At the ωB97M-V//PBE0-D3(BJ) level, gaseous In(OEt) shows a spin multiplicity of the ground state of 1.
According to LC-ωPBE-D3(BJ)/SMD//B3LYP-D4, the aqueous cleavage of the Si-N bond of Si(NHSiH3)2F-NHSiH3 (a cluster model of silicon nitride) by HO2⁻ (keeping its O-O bond) (3 further explicit waters, etchant at 1 mol/L, associative path) (remark: this method missed its lab check; ωB97M-V's Si-N barriers are far below those from measured etch rates) has an activation free energy at 25 °C (largest rise from the reactants or any earlier minimum) of 40.5 kJ mol⁻¹ and a log10 of the Eyring rate constant per bond (s⁻¹) at 25 °C and 1 M etchant of 5.7.